DFT results

defect chalcopyrite CdAl2Te4 (space group I-4)
functional: r²SCAN and r²SCAN+rVV10
remark: signs depend on the cell's orientation
linear EO (Pockels) coefficient r41: -3.99 pm/V
linear EO (Pockels) coefficient r63: -3.40 pm/V
linear EO (Pockels) coefficient r51: 0.71 pm/V
linear EO (Pockels) coefficient r13: 0.66 pm/V

ThRhSb (space group F-43m)
functional: r²SCAN and r²SCAN+rVV10
remark: signs depend on the cell's orientation
linear EO (Pockels) coefficient r41: -0.83 pm/V

Hf3ZrO8 (space group I-42m)
functional: r²SCAN
remark: signs depend on the cell's orientation
linear EO (Pockels) coefficient r41: -0.35 pm/V
linear EO (Pockels) coefficient r63: -0.33 pm/V

Pb4Zr3TiO12 (space group Cm)
functional: r²SCAN
remark: signs depend on the cell's orientation
linear EO (Pockels) coefficient r11: 12.2 pm/V
linear EO (Pockels) coefficient r42: -10.4 pm/V
linear EO (Pockels) coefficient r23: -5.79 pm/V
linear EO (Pockels) coefficient r33: -5.26 pm/V
linear EO (Pockels) coefficient r62: 3.46 pm/V
linear EO (Pockels) coefficient r53: 2.62 pm/V

Sr6Nb2O11 (space group P1)
functional: r²SCAN
remark: signs depend on the cell's orientation
linear EO (Pockels) coefficient r23: -0.20 pm/V
linear EO (Pockels) coefficient r52: 0.19 pm/V
linear EO (Pockels) coefficient r13: 0.19 pm/V
linear EO (Pockels) coefficient r12: -0.17 pm/V
linear EO (Pockels) coefficient r11: -0.13 pm/V
linear EO (Pockels) coefficient r41: -0.13 pm/V

CdSbP (space group C2)
functional: r²SCAN and r²SCAN+rVV10
remark: signs depend on the cell's orientation
linear EO (Pockels) coefficient r32: -3.12 pm/V
linear EO (Pockels) coefficient r52: 1.89 pm/V
linear EO (Pockels) coefficient r22: -1.29 pm/V
linear EO (Pockels) coefficient r61: 1.20 pm/V
linear EO (Pockels) coefficient r41: 0.74 pm/V
linear EO (Pockels) coefficient r63: 0.70 pm/V

Sr3As4 (space group Fdd2)
functional: r²SCAN and r²SCAN+rVV10
remark: signs depend on the cell's orientation
linear EO (Pockels) coefficient r33: -3.25 pm/V
linear EO (Pockels) coefficient r42: -3.11 pm/V
linear EO (Pockels) coefficient r51: -3.00 pm/V
linear EO (Pockels) coefficient r23: -1.84 pm/V
linear EO (Pockels) coefficient r13: -1.64 pm/V

Ba2SnS4 (space group Ama2)
functional: r²SCAN and r²SCAN+rVV10
remark: signs depend on the cell's orientation
linear EO (Pockels) coefficient r42: 2.89 pm/V
linear EO (Pockels) coefficient r13: -2.79 pm/V
linear EO (Pockels) coefficient r23: 2.68 pm/V
linear EO (Pockels) coefficient r51: -2.19 pm/V
linear EO (Pockels) coefficient r33: 1.58 pm/V